Calculated properties

Crystal, Symmetry, Case, Theory, Remark, Result
orthorhombic BaIn, "Cmcm, #63", -, PBEsol, -, E_form -0.47 eV per atom
monoclinic Sr2Ru3O8, "C2/m, #12", "(110)-oriented surface, 10.8 Å film", AM05, doubtful, workfunction 3.30 eV
monoclinic WTi3O8, "P2/m, #10", "neutral W antisite on the Ti site (W_Ti) (site 1 of 2), 24-atom cell, from the pure elements", PBEsol, "doubtful: the cells may differ in a second way, such as a distortion that only some of them made, so their differences needn't come from the stated change", defect formation enthalpy ΔHf 3.20 eV
cubic ZnInSn, "F-43m, #216", "(110)-oriented surface, 13.9 Å film", HSE06, doubtful: it includes the strain energy of another functional's geometry, surface energy per unit area 0.43 J m-2
tetragonal manganese monoboride (MnB), "I4_1/amd, #141", "substitutional Ni impurity at the Mn site (Ni_Mn), 1 in 16", r2SCAN+rVV10, doubtful: it includes the strain energy of another functional's geometry, ΔE_sub 0.76 eV
Sn7Si5, Pm, "neutral Si vacancy (site 4 of 5), 24-atom cell, Si-rich", PBEsol, doubtful, defect formation enthalpy ΔHf 1.28 eV
orthorhombic Sn5PbSiO8, "Imm2, #44", far pair, PBEsol, "doubtful: the cells may differ in a second way, such as a distortion that only some of them made, so their differences needn't come from the stated change", binding energy Eb of the defect pair (negative for attraction) -0.071 eV
tetragonal Mg8LaZn4, "I4/mmm, #139", "substitutional In impurity at the Zn site (In_Zn) (site 1 of 2), 1 in 16", HSE06, doubtful, "near-Fermi-level density of states (DOS, window half-width ≈ 0.4 eV) 0.258 states/eV per atom"
MgPtIn, -, "(110) film, about 11 Å thick, with Pb for the outermost In", HISS+SOC, -, theoretical VBM–CBM gap 0.00 eV
tetragonal MgSc2Ir, "P4/mmm, #123", "(110)-oriented surface, 4.4 Å film", HSE03, doubtful: it includes the strain energy of another functional's geometry, surface energy per unit area 1.16 J m-2
cubic CaY6Se8, "Fm-3m, #225", "neutral B at an interstitial site (B_i), 60-atom cell, from the pure elements", r2SCAN, doubtful, defect formation enthalpy ΔHf 2.17 eV
tetragonal SrAg2Bi2, "P4/nmm, #129", "(100)-oriented surface, 9.5 Å film", SG4, -, workfunction 3.73 eV
orthorhombic Ru4AlGe5, "Amm2, #38", -, r2SCAN, -, "near-Fermi-level density of states (DOS, window half-width ≈ 0.4 eV) 0.416 states/eV per atom; near-EF spin polarization 35.76 %; maximum spin magnetic moment on a single atom 0.633 μB"
BaPdSi3, I4mm, "Bi substituting for Si (5-fold site), 1 in 15", r2SCAN+SOC, -, "near-Fermi-level density of states (DOS, window half-width ≈ 0.4 eV) 0.320 states/eV per atom"
tetragonal TiNbC2, "P4/mmm, #123", "(110)-oriented surface, 8.8 Å film", PBEsol, -, "near-Fermi-level density of states (DOS, window half-width ≈ 0.2 eV) 0.248 states/eV per atom"
cubic LaAgInGa, "F-43m, #216", "(110)-oriented surface, 5.0 Å film", r2SCAN+rVV10, -, electron affinity χ 3.36 eV
rhombohedral HfTiNi2Si2, "R3m, #160", "(11-20)-oriented surface, 6.0 Å film", r2SCAN, -, surface energy per unit area 2.53 J m-2
orthorhombic Ca3Zn9InGa2, "Fmm2, #42", -, PBEsol, -, E_form -0.26 eV per atom
hexagonal Zr5AgSn3, "P6_3/mcm, #193", "neutral Ag vacancy defect (Vac_Ag), 36-atom cell, from the pure elements", PET-OMat-S (machine-learned potential), -, defect formation enthalpy ΔHf 0.44 eV
B4CO4, I-4, "(110) surface, 16.1 Å film", PBEsol, -, ionization potential (IP) 6.94 eV
C11b molybdenum digermanide, -, -, HSE06, "doubtful: the average over energy may be far from the value at the Fermi level itself, and can even change the other way", "near-Fermi-level density of states (DOS, window half-width ≈ 0.4 eV) 0.113 states/eV per atom"
orthorhombic WCoPt2, "Cmcm, #63", -, MACE-MPA-0 (machine-learned potential), -, E_form -0.21 eV per atom
Mg3Y3IrPt2, P-62m, -, r2SCAN, -, "near-Fermi-level density of states (DOS, window half-width ≈ 0.2 eV) 0.620 states/eV per atom"
tetragonal LaGaAl3, "I4mm, #107", -, OFR2, -, "near-Fermi-level density of states (DOS, window half-width ≈ 0.4 eV) 0.464 states/eV per atom"
tetragonal Ba12Al2Zn, "I4/m, #87", -, PET-OMAD-S (machine-learned potential), -, elastic Debye temperature θD 120.0 K
tetragonal Ta4MoCr, "P4/mmm, #123", "(110)-oriented surface, 8.9 Å film", PET-OMat-S (machine-learned potential), -, surface energy per unit area 2.45 J m-2
MgNi3, P63/mmc, "(0001) surface, 8.2 Å film", PBEsol, -, surface energy per unit area 1.83 J m-2
tetragonal Ag5InF8, "I-4, #82", -, optB88-vdW, -, theoretical energy gap between occupied and unoccupied states 0.113 eV
rhombohedral GaAl6Sb7, "R3m, #160", "neutral Sb vacancy defect (Vac_Sb) (site 6 of 7), 42-atom cell", r2SCAN, -, mean outward relaxation of the nearest neighbours around the defect -0.341 Å; largest displacement magnitude among host-lattice atoms 0.655 Å
Pd6Ga8Al, R-3, "(10-11) surface, 11.7 Å film", r2SCAN+SOC, doubtful: it includes the strain energy of another functional's geometry, surface energy per unit area 1.31 J m-2
rhombohedral Lu8O8H7F, "R3m, #160", -, r2SCAN, -, average electron effective mass 0.86 mₑ
monoclinic strontium metatantalate (SrTa2O6), "C2/m, #12", "(010)-oriented surface, 7.7 Å film", MACE-MPA-0+D3(BJ) (machine-learned potential), -, surface energy per unit area 1.00 J m-2